DFT results

At the r²SCAN level, Ga2Si2O7 (C2/m) shows a lowest optical phonon frequency at Γ (imaginary shown as negative) of 96.46 cm^-1.

At the PBEsol level, CsScSeTe (R3m) shows a lowest optical phonon frequency at Γ (imaginary shown as negative) of 55.88 cm^-1, an orientation-averaged phonon thermal conductivity at 300 K of 1.935 W/m·K, a κL perpendicular to c at 300 K of 2.195 W/m·K, a κph ∥ c at 300 K of 1.414 W/m·K and a direction-averaged lattice contribution to the thermal conductivity at 300 K with every element isotopically pure of 1.945 W/m·K.